Computed values

HISS gives an interstitially incorporated O2 molecule in amorphous InGaZnO4 prepared by melt quenching at 270 K/ps (void-adjacent site where it sits as triplet O2 in charge state 0, one O not bonded to any metal, the other bonded to In at 2.52 Å) (remark: a learned potential made the glass; not checked against measurements, and a related check on crystals missed; one site in one model) a (0/2−) level's depth below the conduction band minimum of 0.87 eV, a (0/−) level's depth below the conduction band minimum of 1.18 eV and a (−/2−) level's depth below the conduction band minimum of 0.55 eV.